{"compound": "gaseous SeBr(NH2)", "system": "name: amidobromoselenium", "method": "binary-encounter-Bethe (BEB) theory on Hartree-Fock orbitals with an ωB97M-V threshold", "remark": "not checked against measurements", "total electron-impact ionization cross section at 70 eV [Å²]": 10.5, "total electron-impact ionization cross section at 100 eV [Å²]": 9.91, "total electron-impact ionization cross section at 200 eV [Å²]": 7.53, "total electron-impact ionization cross section at 500 eV [Å²]": 4.27, "total electron-impact ionization cross section at 1000 eV [Å²]": 2.55}
{"compound": "2H-MoTe2", "space_group": "P63/mmc", "system": "interstitial Zn", "method": "G0W0@r2SCAN + r2SCAN+rVV10 relaxation energies", "remark": "a lower state may be missing; not converged with the cell's size; not checked against measurements", "transition level above valence band (+2/+1) [eV]": 0.35}
{"compound": "pristine Cu(111)", "system": "HfCl4 adsorbed on a full inhibitor layer of 3-hexyne (bound by hexyne → C6H9* + ½ H2; 2.7 per nm²), 1.48 nm² of surface per supercell", "method": "transition-state theory on r2SCAN+rVV10", "remark": "not checked against measurements; the inhibitors move aside, over an unknown barrier; with estimated vibrations", "Arrhenius activation energy of molecular desorption (250 °C) [eV]": 0.90, "log10 of the prefactor of molecular desorption in s⁻¹ (250 °C)": 16.8, "log10 of the rate constant of molecular desorption in s⁻¹ (150 °C)": 6.1, "log10 of the rate constant of molecular desorption in s⁻¹ (250 °C)": 8.2, "log10 of the rate constant of molecular desorption in s⁻¹ (350 °C)": 9.5}
{"compound": "CaGe2Pt2", "space_group": "P4/nmm", "system": "r²SCAN geometry", "method": "r2SCAN+SOC", "product ρλ of resistivity and mean free path (constant mean free path, along a) [×10⁻¹⁶ Ω m²]": 10.3, "product ρλ of resistivity and mean free path (constant mean free path, along c) [×10⁻¹⁶ Ω m²]": 104, "product ρλ of resistivity and mean free path (constant mean free path, from the conductivity's mean over directions) [×10⁻¹⁶ Ω m²]": 14.7}
{"compound": "gaseous GeMe3(NCO)", "system": "name: (isocyanato)trimethylgermane", "method": "r2SCAN-D4//ωB97X-D3(BJ)", "remark": "not checked against measurements", "vertical ionization energy [eV]": 9.50, "adiabatic ionization energy [eV]": 9.16}
{"compound": "gas-phase ion-pair formation e⁻ + BEt → B⁻ + C2H5⁺ + e⁻", "method": "r2SCAN-D4//ωB97X-D3(BJ)", "remark": "not checked against measurements", "thermochemical threshold energy at 0 K [eV]": 11.20}
{"compound": "the gas-phase abstraction RuF5 + H → RuF4 + HF", "method": "transition-state theory with Eckart tunneling on r2SCAN-D4//ωB97X-D3(BJ)", "remark": "not checked against measurements; overstated, as the saddle lies below the reactants", "log10 of the rate constant in cm³ molecule⁻¹ s⁻¹ (100 °C, high-pressure limit)": -8.7, "log10 of the rate constant in cm³ molecule⁻¹ s⁻¹ (200 °C, high-pressure limit)": -8.6, "log10 of the rate constant in cm³ molecule⁻¹ s⁻¹ (300 °C, high-pressure limit)": -8.6, "log10 of the rate constant in cm³ molecule⁻¹ s⁻¹ (400 °C, high-pressure limit)": -8.6}
{"compound": "perovskite BaZrO3", "system": "stress-free, space group I4/mcm", "method": "r2SCAN+rVV10", "remark": "not checked against measurements; its symmetry isn't settled", "effective coordination number of Zr": 6, "largest displacement of Zr from its ideal site [Å]": 0.00, "largest displacement of O from its ideal site [Å]": 0.10}
{"compound": "amorphous In-Zn oxide (In:Zn = 1:1)", "system": "O atom (bonded to 3 In and 1 Zn at 2.12 to 2.32 Å), defect-free, quenched sample 4", "method": "r²SCAN", "remark": "such values missed their lab check; a learned potential made the glass", "quadrupole coupling C_Q of ¹⁷O [MHz]": 2.98, "field-gradient asymmetry η": 0.63}
{"compound": "GaP", "space_group": "F-43m", "system": "Frank partial of vacancy type, Burgers vector 1/3⟨111⟩, line along ⟨110⟩, fault plane (111), core structure: 5/7 ring, with every atom fourfold, dipole array with cores 16 Å apart", "method": "HSE06 on r2SCAN geometries", "remark": "the same calculation in r2SCAN missed its lab check; the cell has little or no gap, so it may not be converged; the structures' cores lie at unlike spacings", "core energy above that of the lowest structure in r2SCAN (mean of the Ga and P cores) [eV/Å]": 0.200}
{"compound": "amorphous Y2Si2O7", "system": "reaction Y-O + H2O → Y-OH + H-O of one molecule with one Y-O bond, at one 2.19 Å bond picked as typical, with the attacked Y bonded to 7 O, and the leaving O to 1 Si and 2 Y at angles of 108° and 141° to the bond", "method": "transition-state theory on r2SCAN+rVV10", "remark": "not checked against measurements; a learned potential made the glass; other bonds change too; the attacked bond doesn't fully break; no tunnelling or back reaction", "log10 of the prefactor in s⁻¹ (including the zero-point term, 25 °C)": 14.1, "log10 of the prefactor in s⁻¹ (including the zero-point term, 400 °C)": 13.5, "log10 of the prefactor in s⁻¹ (including the zero-point term, 900 °C)": 13.4}
{"compound": "clean GaAs(110)", "system": "surface As atom (bonded to 3 Ga, and to Ga of the adsorbate; 0.2 Å below the adsorbate-free surface's top heavy atom) beside reacted GaMe3 (split into C2H6Ga (on As) and CH3 (on Ga)), at a coverage of 0.74/nm²", "method": "r2SCAN ΔSCF on r2SCAN+rVV10 geometries", "remark": "its lab check passed, but had no case like this; other products may be lower", "core-level As 3d5/2 binding-energy shift (relative to the substrate's own line) [eV]": 0.18, "initial-state part of the As 3d5/2 shift (relative to the substrate's own line) [eV]": -0.03, "final-state (screening) part of the As 3d5/2 shift (relative to the substrate's own line) [eV]": 0.21}